Simulation summary

compound, symmetry, system, theory, remark, result
CoSi2, Fm-3m, Al migration by the interstitial mechanism, PBEsol on r2SCAN geometries, not checked against measurements, "Em (3D) 2.84 eV; solution energy at the highest saddle point, relative to bulk Al 3.82 eV"
NTa2, "P-31m, #162", "manganese diffusion by exchange with a vacancy, on Ta's site, paired with a vacancy of Ta", r2SCAN, not checked against measurements; activation energies built on it missed their lab check, "migration barrier within the (001) plane 3.45 eV; upper limit on the migration energy for diffusion in all three dimensions 3.80 eV; highest saddle-point energy for solute jumps, relative to the most stable solute–vacancy pair 1.96 eV"
cubic BAs, F-43m, "O migration by the interstitial mechanism, path: the lowest for long-range travel, charge 0", HSE06, not checked against measurements, "migration barrier 2.44 eV; migration volume ΔVm = ∂Em/∂P -2.1 Å^3; biaxial strain sensitivity of the activation energy for migration, (001) plane, tension positive, signed minimum over orientations -83 meV/%; rate of change of the diffusion barrier with equibiaxial tensile strain in the (001) plane, highest value over orientations 255 meV/%; minimum strain derivative of the migration barrier over orientations, uniaxial stress along [110] (tensile strain positive) -41 meV/%; largest (most positive) strain coefficient of the migration energy among orientations, under uniaxial tension along [110] 214 meV/%"
diffusion of the interstitial N in bulk CsCl-type RhAl, -, -, r2SCAN, not checked against measurements, migration energy 0.23 eV
RuTi, "Pm-3m, #221", "tungsten diffusion by exchange with a vacancy, on Ru's site, paired with a vacancy of Ru", optB86b-vdW on r2SCAN geometries, not checked against measurements; an upper bound; activation energies built on it missed their lab check, "Em (3D) 4.14 eV; highest saddle-point energy for solute jumps, relative to the most stable solute–vacancy pair 3.69 eV"
Si2W, "I4/mmm, #139", platinum diffusing interstitially, RPBE on r2SCAN geometries, not checked against measurements, migration barrier within the (001) plane 3.46 eV; upper limit on the migration energy for diffusion in all three dimensions 3.83 eV
diffusion of the O vacancy in bulk monoclinic ZrO2, -, charge +2, PBEsol, not checked against measurements; no finite-size charge correction, migration energy 0.68 eV
C54 TiSi2, Fddd, "Zn migration by the vacancy mechanism, path: the lowest for long-range travel along one line, on Ti's site, paired with a vacancy of Ti", PBEsol, not checked against measurements, "migration barrier 3.85 eV; migration volume ΔVm = ∂Em/∂P 9.8 Å^3; biaxial strain sensitivity of the activation energy for migration, (001) plane, tension positive -134 meV/%; slope of the hopping barrier versus tensile strain for uniaxial loading along [100] -24 meV/%"